Crystal; System; Method; Remark; Fermi level above the amorphous Al2O3 VBM at which charge states +2 and 0 have equal formation energy [eV]
near-interfacial V_O in an amorphous Al2O3/SiO2 bilayer, both layers amorphous; 2-coordinated site (all Si) in amorphous SiO2, 4.5 Å away from interface 2; TASK; "one site in one model; not converged with the cell's size; the same calculation in HSE06 missed its lab check"; 2.34